[GGA-PBE] CsScNb2O7 (P4/mmm): calculated band gap = 0.99 eV
[GGA-PBE] orthorhombic ZnCd2S3 (Imm2), at p = 3 GPa (remark: without LO-TO splitting): highest Γ-point phonon frequency = 321 cm-1
[GGA-PBEsol] cubic Cd3Sc2Sb4 (P-43m), at p = 1 GPa: calculated band gap = 0.58 eV
[MS2] orthorhombic RuZrPb2O6 (Amm2) (remark: doubtful: it includes the strain energy of another functional's geometry): E_f = -1.86 eV/atom
[GGA-PBE] rhombohedral ordered Ga0.5Al1.5O3 (R3): C33 = 413.3 GPa, C44 = 110.4 GPa, VRH Poisson's ratio = 0.260, polycrystalline longitudinal sound velocity = 9.313 km/s, transverse elastic wave velocity in the polycrystal = 5.307 km/s, θ_D from the mean sound velocity = 842.1 K
[GGA-PBE] trigonal Al3PAs2 (P3m1), under biaxial strain of +1.5% in the (11-20) plane (remark: doubtful): average electron effective mass = 0.34 m0
[r²SCAN] trigonal VSi3C4 (P3m1), with the lattice vectors of ZrSi3C4 (remark: doubtful): near-Fermi-level density of states (DOS, window half-width ≈ 0.2 eV) = 0.144 states/eV per atom, spin polarisation near the Fermi level = 90.05 %
[MACE-MPA-0 (machine-learned potential)] trigonal SbGaP2 (P3m1): average volume per atom = 26.5 Å³ per atom
[DFT-LDA] trigonal ordered W0.5Mo0.5Te2 (P-3m1) (remark: doubtful: it includes the strain energy of another functional's geometry): E_f = -0.19 eV/atom
[MACE-MPA-0 (machine-learned potential)] cubic BiTiLaKO6 (F-43m): E_f = -2.36 eV/atom
[r²SCAN] TiSn3S8 (R-3m), +2% uniaxial strain along [1-100], other dimensions held: E_strain = 2.155 meV/atom, uniaxial stress σ (positive in tension) = 1.630 GPa
[GGA-PBEsol] tetragonal GaInTl2Se4 (I-42m) (remark: doubtful: the gap is so narrow that the bands may be inverted): m_h* (harmonic average over directions) = 0.429 m0
[GGA-PBE] tetragonal RuVBa2O6 (P4/mmm), [100]–[001] shear strain: +1.2% (remark: doubtful): spin polarisation near the Fermi level = -3.85 %
[GLLB-SC] rocksalt PbS, uniaxial strain ∥ [001]: -1.5%: calculated band gap = 0.85 eV [measured: unstrained PbS (Fm-3m): band gap 0.41 eV (bulk)]
[HSE] trigonal AlGaInP3 (P3m1), with the lattice vectors of InGaAlAs3: calculated band gap = 1.00 eV
[DFT-LDA] cubic Mn3O4 (F-43m): calculated band gap = 0.00 eV
[PET-OMat-S (machine-learned potential)] hexagonal CoWGe (P-62m) (remark: without LO-TO splitting): highest Γ-point phonon frequency = 309 cm-1
[GGA-PBE] monoclinic ScMg4RbAs4 (P2/m), under biaxial strain of +1% in the (001) plane: average electron effective mass = 0.40 m0
[GGA-PBEsol] GeSc2Se2Te2 (Imm2): volumetric mass density = 5.370 g/cm^3, average nearest-neighbor distance ⟨d_NN⟩ = 2.697 angstrom, lattice constant a = 5.605 angstrom, unit-cell parameter b = 5.700 angstrom, cell parameter along the c axis = 11.14 angstrom, mean distance between the Sc site and its first-shell neighbors = 2.785 angstrom
[PBE+D3(BJ)] orthorhombic AlB7N8 (Pmm2), at p = 3 GPa: average volume per atom = 9.0 Å³ per atom
[DFT-LDA] trigonal SnZrSSe3 (P3m1), under biaxial strain of +1% in the (0001) plane: calculated band gap = 0.18 eV
[WC] HgZn3S2Se2 (Amm2), +1% biaxial strain in the (010) plane: calculated band gap = 0.71 eV
[DFT-LDA] Zn2SeTe (P-4m2): average volume per atom = 24.5 Å³ per atom
[GGA-PBEsol] monoclinic AlGaY6N8 (C2/m): volumetric mass density = 5.956 g/cm^3, average nearest-neighbor distance ⟨d_NN⟩ = 2.315 angstrom, lattice constant a = 21.44 angstrom, unit-cell parameter b = 3.346 angstrom, cell parameter along the c axis = 5.793 angstrom, β angle of the conventional unit cell = 95.14 degrees